DFT results

We ran r2SCAN with spin–orbit coupling on TiVP2 (space group P-3m1, no. 164) and found that its orbital moment of V with magnetisation in the [−0.30 −0.59 1] direction is -0.024 μ_B and its orbital moment of V with magnetisation in the [0.50 1 0.14] direction is -0.018 μ_B.
When Ni4PtGa (space group Imma) is calculated with r2SCAN with spin–orbit coupling, the orbital magnetic moment of platinum with spins along the b axis is 0.097 μ_B and the m_L(Pt) with spins along the c direction is 0.082 μ_B.
We ran r²SCAN on Ag2Al2SeS3 (space group C2, no. 5) and found that its powder SHG coefficient is 4.73 pm/V, its d_max for E(2ω) ∥ E(ω) is 7.73 pm/V and its Miller's rule coefficient Δ is 0.052 pm/V.
We ran r²SCAN on the 197Au Mössbauer effect in CuAg14Au (space group Amm2, no. 38) and found that its nuclear quadrupole splitting of Au is -0.11 mm/s.
We ran r2SCAN+rVV10 on a Bi (0001)/HfSi (111) (FeB structure) stack and found that its work of adhesion W_ad (at most 2γ_metal) is 0.48 J m-2.
When the 197Au Mössbauer effect in Mg3Pd2Au2 (space group C2/m, no. 12) is calculated with r²SCAN, the nuclear quadrupole splitting of Au is 1.41 mm/s, the V_zz at the Au nucleus is 12.7 ×10²¹ V/m² and the gold electric field gradient (EFG) asymmetry parameter is 0.50.
When Ni7Pt5 (space group C2/m, no. 12) is calculated with r²SCAN, the ⟨q_Bader⟩(Ni) is 0.30 e and the ⟨q_Bader⟩(Pt) is -0.41 e.
When a Nb substitutional on Zr (Nb_{Zr}) in Pb2ZrTiO6 (space group P4mm, no. 99) is calculated with r2SCAN with HSE06 band edges (remark: further charges may be stable), the classical barrier height E_b for nonradiative h⁺ capture at q = 0 is 1.93 eV.
When FePt5Cu4 (space group P4/mmm, no. 123) is calculated with r2SCAN with spin–orbit coupling, the m_L(Fe) with spins along the c direction is 0.053 μ_B and the orbital magnetic moment of iron with spins along the a axis is 0.057 μ_B.
We ran r2SCAN with HSE06 band edges on C on O's site in SrSiO3 (space group P-1) (site 2i at 0.44 0.69 0.86) and found that its (+4/+3) transition level above the valence band is 0.57 eV.
We ran HSE06 with spin–orbit coupling on p-type carriers in NaCaIrH6 (space group F-43m, no. 216) (remark: The holes are so heavy that they may hop rather than move in bands, which the calculation assumes) and found that its thermopower at 600 K for a doping level of 1e+18 cm⁻³ is 878 μV K⁻¹, its thermopower at 600 K for a doping level of 1e+19 cm⁻³ is 679 μV K⁻¹, its thermopower at 600 K for a doping level of 1e+20 cm⁻³ is 481 μV K⁻¹ and its thermopower at 600 K for a doping level of 1e+21 cm⁻³ is 280 μV K⁻¹.
We ran r²SCAN on Ca2La3N4 (space group C2/m, no. 12) and found that its 5d orbital population per La atom (occupied states) is 1.5, its DOS-weighted average of E − E_VBM over occupied La 5d states is -2.06 eV, its 4f orbital population per La atom (occupied states) is 0.2, its DOS-weighted average of E − E_VBM over occupied La 4f states is -1.61 eV, its 2p orbital population per N atom (occupied states) is 4.2 and its DOS-weighted average of E − E_VBM over occupied N 2p states is -1.81 eV.
We ran r²SCAN on Fe5Si3 (space group P63/mcm, no. 193) and found that its real part of the relative permittivity at 633 nm is 4.3.
We ran r²SCAN on YIr3B2 (space group P6/mmm, no. 191) and found that its V_zz at the Ir nucleus is 16.6 ×10²¹ V/m², its iridium electric field gradient (EFG) asymmetry parameter is 0.45, its absolute value of the nuclear quadrupole coupling constant of iridium is 327 MHz and its position of the highest-frequency peak in the iridium NQR spectrum is 169 MHz.
When SrNbIr2Al (space group I-4m2, no. 119) is calculated with r²SCAN, the V_zz at the Ir nucleus is 17.4 ×10²¹ V/m², the iridium electric field gradient (EFG) asymmetry parameter is 0.94, the absolute value of the nuclear quadrupole coupling constant of iridium is 344 MHz and the position of the highest-frequency peak in the iridium NQR spectrum is 196 MHz.
We ran r2SCAN+rVV10 with HSE06 band edges on Te vacancy in Cu6NbVTe8 (space group P-42m) (site 4n at 0.25 0.25 0.37, in the growth that favours it most) (remark: further charges may be stable) and found that its E_form at the VBM (q = 0) is 2.87 eV.
When Hf2Co2Pt (space group P4/mbm, no. 127) is calculated with r2SCAN with spin–orbit coupling, the magnetic anisotropy energy density is -1.67 MJ/m³ and the MCA energy is -0.40 meV per magnetic atom.
We ran r2SCAN+rVV10 with HSE06 band edges on monoclinic As2Te3 (201) contacted by tetragonal Nb21S8 (110) (remark: this method failed a lab check: a barrier's change between two metals on one substrate) and found that its electron Schottky barrier is 0.34 eV and its hole Schottky barrier is 0.24 eV.
When the 193Ir Mössbauer effect in IrZn3 (space group I4/mmm, no. 139) is calculated with r²SCAN, the nuclear quadrupole splitting of Ir is -2.56 mm/s, the V_zz at the Ir nucleus is -16.6 ×10²¹ V/m² and the iridium electric field gradient (EFG) asymmetry parameter is 0.00.
We ran r²SCAN on SrGeIrO6 (space group P-31c, no. 163) and found that its V_zz at the Ir nucleus is 5.26 ×10²¹ V/m², its iridium electric field gradient (EFG) asymmetry parameter is 0.18, its absolute value of the nuclear quadrupole coupling constant of iridium is 104 MHz and its position of the highest-frequency peak in the iridium NQR spectrum is 52.2 MHz.
When negative charge carriers (e⁻) in La3Si3Cl2 (space group C2/m, no. 12) is calculated with r2SCAN with spin–orbit coupling (remark: The undoped crystal's own electrons and holes change the coefficient by 10 μV/K or more up to 10²¹ per cm³ at 300 K, up to 10²¹ at 600 K and up to 10²¹ at 900 K, and the second set's often at heavier doping and lower temperature too. Those values hang on the overlap, and on giving electrons and holes the same relaxation time. r2SCAN can close a real gap. HSE06 gives these bands no gap), the thermopower at 300 K for a doping level of 1e+18 cm⁻³ is -5 μV K⁻¹, the thermopower at 300 K for a doping level of 1e+19 cm⁻³ is -5 μV K⁻¹ and the thermopower at 300 K for a doping level of 1e+20 cm⁻³ is -5 μV K⁻¹.
When moschelite (HgI) is calculated with r2SCAN+rVV10, the V_zz at the Hg nucleus is -47.5 ×10²¹ V/m², the mercury electric field gradient (EFG) asymmetry parameter is 0.00, the absolute value of the nuclear quadrupole coupling constant of mercury is 445 MHz and the position of the highest-frequency peak in the mercury NQR spectrum is 222 MHz.
When Bi0.39Zr0.24Ba0.1Te0.27O1.705 glass is calculated with r²SCAN (remark: a learned potential made the glass), the static dielectric constant is 19.376.
When the 193Ir Mössbauer spectrum of AgCuIrO4 (space group Imma) is calculated with r²SCAN, the nuclear quadrupole splitting of Ir is 2.68 mm/s, the V_zz at the Ir nucleus is 16.0 ×10²¹ V/m² and the iridium electric field gradient (EFG) asymmetry parameter is 0.74.